Calculated properties

Q: What does r2SCAN+rVV10 give for a 4-atom Au cluster on hydroxylated α-Al2O3(0001), with 15.3 bridging OH per nm² (lowest heaped or upright form)?
A: The r_min(Au-Au) within the cluster is 2.50 Å, the nearest-neighbour distance to surface O is 2.13 Å, the cluster net charge from Bader analysis is -0.20 e, the cluster net spin magnetic moment from Hirshfeld analysis is 0.0 Bohr magnetons and the cluster–support adhesion energy, E_adh (gas-phase cluster fixed in the adsorbed geometry as reference, positive for binding) is 2.80 eV.